Simulation summary

Formula	Symmetry	System	Theory	Remark	Result	measured
ZrSSe	-	two-dimensional structure	HSE06	doubtful	EA 4.87 eV	-
NbC	No. 194	-	PBE	-	a 3.712 Å; unit cell dimension c 4.429 Å; theoretical density 6.593 g cm⁻³; average nearest-neighbor distance ⟨d_NN⟩ 2.143 Å; shortest interatomic distance 2.143 Å	NbC (Fm-3m): density 7.7 g/cm³